AgCuSb$_2$ (P$\bar{3}$m1, #164) by WC => electronic DOS in a window of about ±0.2 eV centered on the Fermi energy 0.430 states/eV per atom, average band velocity magnitude at E$_F$ 7.706 10⁵ m/s
Mo$_3$Rh (P$\bar{6}$m2, #187) by PBEsol => electronic DOS in a window of about ±0.2 eV centered on the Fermi energy 0.993 states/eV per atom, average band velocity magnitude at E$_F$ 3.948 10⁵ m/s
AuCuSn$_2$ (P$\bar{3}$m1, #164) by PBEsol => electronic DOS in a window of about ±0.2 eV centered on the Fermi energy 0.321 states/eV per atom, average band velocity magnitude at E$_F$ 11.32 10⁵ m/s, G$_{Hill}$ 31.94 GPa, Hill Young's modulus E$_H$ 85.96 GPa, C11 122.5 GPa, C12 82.53 GPa
TaZr$_2$NbN$_4$ (P$\bar{6}$m2, #187) by r2SCAN => electronic DOS in a window of about ±0.2 eV centered on the Fermi energy 0.371 states/eV per atom, G$_{Hill}$ 171.2 GPa, Hill Young's modulus E$_H$ 430.9 GPa, C11 552.8 GPa, C12 178.2 GPa, C13 155.4 GPa
B2 TiRu (Pm$\bar{3}$m, #221), at p = 4.5 GPa by WC => electronic DOS in a window of about ±0.2 eV centered on the Fermi energy 0.254 states/eV per atom, average band velocity magnitude at E$_F$ 7.489 10⁵ m/s, polarization-averaged intraband plasma energy 5.136 eV, direction-averaged ρλ 13.84 10⁻¹⁶ Ω m²
rock-salt LuS (Fm$\bar{3}$m, #225), +1.5% isotropic strain within the (001) plane by r2SCAN => electronic DOS in a window of about ±0.2 eV centered on the Fermi energy 0.413 states/eV per atom, average band velocity magnitude at E$_F$ 9.351 10⁵ m/s, E(ε) − E(0) 7.651 meV atom⁻¹, mean biaxial stress (tension positive) 3.982 GPa
LiPt (P$\bar{6}$m2, #187) by BLYP (remark: doubtful) => electronic DOS in a window of about ±0.2 eV centered on the Fermi energy 0.333 states/eV per atom
VTaCP (P$\bar{6}$m2, #187) by PBEsol => electronic DOS in a window of about ±0.2 eV centered on the Fermi energy 0.634 states/eV per atom, average band velocity magnitude at E$_F$ 3.592 10⁵ m/s
HfZr2C3 (P-3m1), on the lattice of HfTa2C3 by PBEsol => electronic DOS in a window of about ±0.2 eV centered on the Fermi energy 0.137 states/eV per atom, polarization-averaged intraband plasma energy 3.451 eV, unscreened plasma energy in the basal plane 3.437 eV, intraband plasma frequency ω$_p$ (E ∥ c) 3.478 eV, direction-averaged ρλ 27.84 10⁻¹⁶ Ω m², basal-plane ρλ 28.05 10⁻¹⁶ Ω m²
delta-AuSn (P63/mmc) by PBEsol+D3(BJ) => electronic DOS in a window of about ±0.2 eV centered on the Fermi energy 0.320 states/eV per atom, average band velocity magnitude at E$_F$ 11.59 10⁵ m/s
B2 PdCu (Pm-3m) by PBE (remark: doubtful) => electronic DOS in a window of about ±0.2 eV centered on the Fermi energy 0.664 states/eV per atom
MoPd3 (I4/mmm) by PBE => electronic DOS in a window of about ±0.2 eV centered on the Fermi energy 0.802 states/eV per atom, average band velocity magnitude at E$_F$ 3.601 10⁵ m/s
Pt2Si (P-62m) by PBE => electronic DOS in a window of about ±0.2 eV centered on the Fermi energy 0.218 states/eV per atom
AlB2-type ScB$_2$, sheared by +0.75% between the [11$\bar{2}$0] and [1$\bar{1}$00] axes by PBEsol => electronic DOS in a window of about ±0.2 eV centered on the Fermi energy 0.307 states/eV per atom, average band velocity magnitude at E$_F$ 6.068 10⁵ m/s, polarization-averaged intraband plasma energy 5.701 eV, direction-averaged ρλ 9.531 10⁻¹⁶ Ω m², E(ε) − E(0) 0.396 meV atom⁻¹, τ 1.742 GPa
β-tin Si by PBEsol => electronic DOS in a window of about ±0.2 eV centered on the Fermi energy 0.352 states/eV per atom, average band velocity magnitude at E$_F$ 12.84 10⁵ m/s, polarization-averaged intraband plasma energy 10.71 eV, unscreened plasma energy in the basal plane 10.60 eV, intraband plasma frequency ω$_p$ (E ∥ c) 10.93 eV, direction-averaged ρλ 6.092 10⁻¹⁶ Ω m²
cubic ReO$_3$ (Pm$\bar{3}$m, #221), at p = 10 GPa by revPBE => electronic DOS in a window of about ±0.2 eV centered on the Fermi energy 0.210 states/eV per atom, average band velocity magnitude at E$_F$ 8.962 10⁵ m/s